Within RPBE//rev-vdW-DF2, *CCHCH2CHCCH2CH2CHO → *CCHCH2CHCCH2CH2CO + *H over Ir(111) is found to have an activation energy (E_a) relative to the adsorbed reactant state of 0.10 eV.
Within r2SCAN+rVV10//rev-vdW-DF2, the conversion of the adsorbed aluminum complex Al(acac)Cl2 to AlCl2* and acac* on RhAl(110) terminated by a plane of aluminum and rhodium atoms (acac: acetylacetonate) (remark: the same calculation in rev-vdW-DF2 missed its lab check; DFT didn't follow the whole path) is found to have an activation energy (E_a) relative to the adsorbed reactant state of 1.53 eV and a transition-state level on the energy profile, with the gas-phase reactant as zero of -0.44 eV.
the reaction Ti(CH3CH(CH2)CH3)I3* → Ti(CH3C(CH2)CH3)I3* + H* on Al-terminated γ-TiAl(110) was studied in r2SCAN+rVV10//rev-vdW-DF2 (remark: the same calculation in rev-vdW-DF2 missed its lab check; the slab's lower magnetic state isn't used; further bonds break past the saddle), where its activation energy (E_a) relative to the adsorbed reactant state equals 1.16 eV.
the reaction Al(N(CH3)2)2(EtCp)* → Al(N(CH3)2)2* + (EtCp)* on Al/Co-terminated CoAl(110) was studied in optB88-vdW//rev-vdW-DF2 (remark: the same calculation in rev-vdW-DF2 missed its lab check), where its activation energy (E_a) relative to the adsorbed reactant state equals 0.41 eV and its transition-state level on the energy profile, with the gas-phase reactant as zero equals -2.79 eV.
Within rev-vdW-DF2, *CCHCHCHC → *CCHCHCC + *H over Rh(211) (remark: this method missed its lab check) is found to have an activation energy (E_a) relative to the adsorbed reactant state of 1.03 eV.
Ti(NH3)I2(a) → Ti(NH2)I2(a) + H(a) on TiN(100)-N/Ti was studied in rev-vdW-DF2 (remark: this method missed its lab check), where its activation energy (E_a) relative to the adsorbed reactant state equals 0.52 eV.
the reaction Ru(cymene)* → Ru* + cymene* on Ru(0001) (cymene: p-cymene) was studied in optB88-vdW//rev-vdW-DF2 (remark: the same calculation in rev-vdW-DF2 missed its lab check; the saddle has no imaginary mode on a rigid slab), where its activation energy (E_a) relative to the adsorbed reactant state equals 0.96 eV.
the reaction Pt(MeCp)(CH3)3* → Pt(CH3)3* + (MeCp)* on Pt(111) was studied in optB88-vdW//rev-vdW-DF2 (remark: the same calculation in rev-vdW-DF2 missed its lab check), where its activation energy (E_a) relative to the adsorbed reactant state equals 0.44 eV and its transition-state level on the energy profile, with the gas-phase reactant as zero equals -1.05 eV.
H atom transfer from adsorbed C2H2 to the Si-terminated Mo3Si(110) surface, leaving CHC* was studied in rev-vdW-DF2 (remark: this method missed its lab check), where its activation energy (E_a) relative to the adsorbed reactant state equals 0.79 eV and its transition-state level on the energy profile, with the gas-phase reactant as zero equals -1.51 eV.
SiClCH2CHCH2(a) → SiCH2CHCH2(a) + Cl(a) on CoSi(100)-Co/Si was studied in RPBE//rev-vdW-DF2 (remark: close to its periodic image, so may depend on the cell's size), where its activation energy (E_a) relative to the adsorbed reactant state equals 0.37 eV.
Within optB88-vdW//rev-vdW-DF2, the reaction WOF4* → WOF3* + F* on Si-terminated tetragonal WSi2(112) (remark: the same calculation in rev-vdW-DF2 missed its lab check; the saddle is mainly another motion than the bond's breaking) is found to have an activation energy (E_a) relative to the adsorbed reactant state of 0.07 eV and a transition-state level on the energy profile, with the gas-phase reactant as zero of -0.63 eV.
the reaction CH2CNC* → CH2C* + CN* on Al-terminated RuAl(100) was studied in rev-vdW-DF2 (remark: this method missed its lab check), where its activation energy (E_a) relative to the adsorbed reactant state equals 1.13 eV.
Within optB88-vdW//rev-vdW-DF2, *SiClCH3 → *SiCH3 + *Cl over Co(0001) (remark: the same calculation in rev-vdW-DF2 missed its lab check) is found to have an activation energy (E_a) relative to the adsorbed reactant state of 0.07 eV.
Within optB88-vdW//rev-vdW-DF2, BN* dissociation to B* and N* on the Si-terminated NiSi2(111) surface (remark: the same calculation in rev-vdW-DF2 missed its lab check; the surface itself rearranges) is found to have an activation energy (E_a) relative to the adsorbed reactant state of 2.20 eV.
the reaction SiCl2I* → SiCl2* + I* on Si-terminated CoSi2(111) was studied in optB88-vdW//rev-vdW-DF2 (remark: the same calculation in rev-vdW-DF2 missed its lab check), where its activation energy (E_a) relative to the adsorbed reactant state equals 0.09 eV.
Within RPBE//rev-vdW-DF2, MoOI(ads) → MoO(ads) + I(ads) on tetragonal MoSi2(110) (Mo/Si termination) (remark: the saddle has no imaginary mode on a rigid slab) is found to have an activation energy (E_a) relative to the adsorbed reactant state of 1.48 eV.
Within RPBE//rev-vdW-DF2, the reaction SiCH2CHCH2* → CH2CHCH2* + Si* on Si-terminated IrSi(011) (axes b < a < c) (remark: only an estimate, as no saddle converged) is found to have an activation energy (E_a) relative to the adsorbed reactant state of 0.38 eV.
*BHN(CH3)2 → *BN(CH3)2 + *H over Mo(111) was studied in rev-vdW-DF2 (remark: this method missed its lab check), where its activation energy (E_a) relative to the adsorbed reactant state equals 0.23 eV.
HI* dissociation to H* and I* on the Si-terminated TaSi2(10-12) surface was studied in RPBE//rev-vdW-DF2, where its activation energy (E_a) relative to the adsorbed reactant state equals 0.09 eV and its transition-state level on the energy profile, with the gas-phase reactant as zero equals 0.13 eV.
dissociation of adsorbed CH2NH2 into CH2NH* and H* on Si-terminated C54 TiSi2(111) was studied in rev-vdW-DF2 (remark: this method missed its lab check), where its activation energy (E_a) relative to the adsorbed reactant state equals 0.96 eV.
I atom transfer from adsorbed SiBr3I to the Si-terminated NbSi2(10-12) surface, leaving SiBr3* was studied in RPBE//rev-vdW-DF2 (remark: the reactant is unbound in this method, so this means little), where its activation energy (E_a) relative to the adsorbed reactant state equals 0.19 eV.
Within r2SCAN+rVV10//rev-vdW-DF2, *BH2Br → *BHBr + *H over W(110) (remark: the same calculation in rev-vdW-DF2 missed its lab check) is found to have an activation energy (E_a) relative to the adsorbed reactant state of 0.46 eV and a transition-state level on the energy profile, with the gas-phase reactant as zero of -2.96 eV.
Within rev-vdW-DF2, the reaction Mo(NH2)Br4* → Mo(NH2)Br3* + Br* on Mo/N-terminated β-Mo2N(001) (remark: this method missed its lab check) is found to have an activation energy (E_a) relative to the adsorbed reactant state of 0.11 eV.
Within optB88-vdW//rev-vdW-DF2, Al(N(CH3)2)2F* decomposition to Al(N(CH3)2)2* + F* on the Al termination of Al3Ti(110) (remark: the same calculation in rev-vdW-DF2 missed its lab check) is found to have an activation energy (E_a) relative to the adsorbed reactant state of 0.61 eV and a transition-state level on the energy profile, with the gas-phase reactant as zero of -2.25 eV.